Ge2VO6 [P42/mnm], element: V | harmonic phonons in HSE06 (with PBEsol+U's Born charges) | 1D u_rms (V, 0 K, HSE06): 0.0352 Å | 1D u_rms (V, 298 K, HSE06): 0.053 Å
Au4InSb3 [Cmmm] | r²SCAN+rVV10, from the Fermi surface | average plasma frequency: 7.58 eV
LiMnVO4 [P4122], temperature: 300, grain: 50 | HSE | 4-phonon scattering normalised by total scattering for heat-transporting modes at 300 K (phonon Boltzmann equation, HSE06 hybrid DFT): 14.9 % | phonon mean free path at 50% cumulative lattice thermal conductivity at 300 K (BTE, HSE06): 8.1 nm | ratio of polycrystalline to single-crystal lattice thermal conductivity for 50 nm grains at 300 K in HSE06: 85.5 %
Rh2Si [Pnma] | G0W0 from r²SCAN | inelastic lifetime τ of 2 eV electrons in the G0W0 approximation: 5.4 fs | mean free path for inelastic scattering of 2 eV electrons at the G0W0 level: 3.2 nm | mean free path for inelastic scattering of 5 eV electrons at the G0W0 level: 1.3 nm | hot-hole lifetime at 2 eV (G0W0): 3.5 fs | hole IMFP at 2 eV (G0W0): 0.7 nm
olivine-type Mg2SnS4 | Boltzmann equation in r²SCAN | proportion of κ_L due to wave-like phonon tunnelling at 300 K (Boltzmann equation, r2SCAN): 10.71 % | ratio of κ_L in the most conductive direction to that in the least conductive at 300 K (Boltzmann transport, r²SCAN): 1.82 | lattice contribution to the thermal conductivity along the least conducting axis at 300 K, calculated by solving the BTE with the r²SCAN functional: 1.90 W/m·K | average frequency-normalised phonon broadening at 300 K at the r2SCAN level: 2.2 % | directionally averaged lattice thermal conductivity κ_L at 300 K from the r2SCAN phonon BTE: 2.73 W/m·K
Mg2InSbN4 [Pmn21] | r²SCAN | density ρ: 5.09 g/cm3 | ΔE vs. competing phases: 7 meV atom⁻¹ | atomization energy per atom: 3.89 eV per atom
Ho2Pt2Cd3 [Cmmm] | Meep, on r²SCAN | image contrast of the mask's dense lines: 94.0 % | best focus (BF) difference between two pitches on the photomask: 14.2 nm
GaS2 [P-1] | phonons at Γ and the response to a field (r²SCAN+rVV10) | relative permittivity ε_r (static, AMSET input): 8.6 | effective PO phonon energy ħω_PO: 27 meV
GdCuO2 [R-3m] | r²SCAN+U with the gap of HSE06, with independent particles | extinction coefficient κ of the film at a wavelength of 365 nm: 0.00 | film refractive index at 365 nm: 2.37
(113)-oriented Au4Pb3 surface [Cmcm] | r²SCAN | surface energy γ: 0.4 J/m²
(10-12)-oriented TlSc4N3 surface [P63/mmc] | r²SCAN | workfunction: 3.0 eV
La4Ir2I3 [R-3m] | vdW-DF3-opt2 | volume: 33 Å³ per atom
LuMn6AlGe5 [P6mm] | r²SCAN | shear modulus: 86 GPa | Young's modulus: 211 GPa
NiPd2Te2 [Ibam] | GGA-PBEsol | volume: 18 Å³ per atom
VFe14Al [Cmmm], (011) surface | r²SCAN | surface energy γ: 2.5 J/m²
CaVO2 [R-3m] | r²SCAN, with HSE06's ε∞ | maximum phonon frequency ω_max at Γ (with NAC): 607 cm^-1